First-principles data

Formula	Space group	Case	Method	Remark	Result	experiment
In3GaP2As2	Pm	-	PBE	doubtful: it includes the strain energy of another functional's geometry	ΔH_mix relative to In2PAs (Pmn21) and Ga2PAs (Pmn21) 21.96 meV per atom	-
3C-silicon carbide	-	(110) facet, slab thickness 9.2 Å, H-passivated	SCAN	doubtful: it includes the strain energy of another functional's geometry	surface energy referenced to the bulk and molecular H2 -0.079 J m-2	-
rhombohedral ordered Sn0.5Ge0.5Se0.5Te0.5	R3m	-	PET-MAD-S 1.6 (machine-learned potential)	doubtful: it relaxed to a cell whose proportions differ from the given one's by over 8%	enthalpy of formation -0.22 eV/atom	-
WN	P63mc	(10-10) surface, 7.5 Å film	PBEsol	-	surface energy 1.62 J m-2	-
cubic diruthenium phosphide (Ru2P)	Fm-3m	-	vdW-DF	-	electronic density of states near the Fermi level (within about 0.2 eV) 1.284 states/eV per atom; average vF 4.725 10⁵ m/s	-
hcp lanthanum	P6_3/mmc	(0001) facet, 11.9 Å thick	r2SCAN	-	work function φ 3.27 eV	La (α, hexagonal, P63/mmc): work function 3.5 eV
tetragonal ZrNi4As2 (zirconium nickel arsenide)	P4_2/mnm	(001) facet, 5.6 Å thick	PBEsol	-	work function φ 4.54 eV	-
orthorhombic RhPtO4 (rhodium platinum oxide)	Cmmm	(010) facet, 12.8 Å thick	PBE	-	electronic density of states near the Fermi level (within about 0.2 eV) 0.609 states/eV per atom	-
monoclinic intermetallic CoCu	C2/m	(100) facet, 8.2 Å thick	PBE	-	average nearest-neighbour interatomic distance 2.431 Å; slab thickness between the outermost nuclei 6.324 Å; separation of the closest pair of atoms 2.378 Å	-
InTe	Fm-3m	(001) surface, 18.5 Å film	PBEsol	doubtful	surface energy 0.31 J m-2	-
tetragonal ordered PtSi0.25Ge0.75	I4mm	-	r2SCAN	-	electronic density of states near the Fermi level (within about 0.4 eV) 0.184 states/eV per atom	-
Janus PtSSe	-	free-standing 2D crystal, 3-layer	LDA	doubtful	electronic density of states near the Fermi level (within about 0.2 eV) 0.149 states/eV per atom	-
B20 nickel monosilicide	P2_13	(001) facet, 8.9 Å thick	PBE	doubtful: it includes the strain energy of another functional's geometry	surface energy 0.79 J m-2	-
rhombohedral ordered PdSe0.25S1.75	R3	-	PBEsol	doubtful: it includes the strain energy of another functional's geometry	ΔH_mix relative to PdSe2 (Pa-3) and PdS2 (Pa-3) 15.60 meV per atom	-
HfZr3O8	I-42m	neutral Cu interstitial, 24-atom cell	PBEsol	-	M_tot per cell 0.999 μ_B; highest spin moment of any atom 0.263 μ_B	-
graphite (carbon)	P6_3/mmc	free-standing 2D crystal, 2-layer	LDA	-	lowest zone-center optical phonon frequency (negative if imaginary) 31.64 1/cm	-